FePt6Al (P4/mmm, tetragonal) | r²SCAN | minimum Fe–Pt interatomic distance: 2.75 Å | minimum Pt–Al interatomic distance: 2.75 Å | minimum Pt–Pt interatomic distance: 2.75 Å
U2H2BrCl3 (P3m1, trigonal) | r2SCAN+rVV10 | average QTAIM atomic volume of U: 20.0 Å3 | average QTAIM atomic volume of H: 7.2 Å3 | average QTAIM atomic volume of Br: 33.5 Å3 | average QTAIM atomic volume of Cl: 29.3 Å3